First-principles data

PBEsol predicts that BiCuTe2 in R3m has a compression modulus of 54 GPa. r²SCAN gives RbIr2B2 in I4/mmm a compression modulus of 74 GPa. r2SCAN+rVV10 predicts that Pb7Sb2F20 in P-1 has a compression modulus of 44 GPa. r2SCAN+rVV10 predicts that magnesium thiogallate in Fd-3m has a compression modulus of 84 GPa. When Fe2SiO4 (Pnma) is measured, the bulk modulus is 134 GPa (fayalite (olivine), single crystal, 298 K, adiabatic). r2SCAN+U gives Fe2SiO4 in Pnma a compression modulus of 138 GPa. r²SCAN gives PbMo4Re2Se2S6 in P-1 a compression modulus of 76 GPa. r2SCAN+U gives PbCoSiO4 in Cc a compression modulus of 65 GPa. r2SCAN+U gives caesium dimolybdate in Cc a compression modulus of 13 GPa.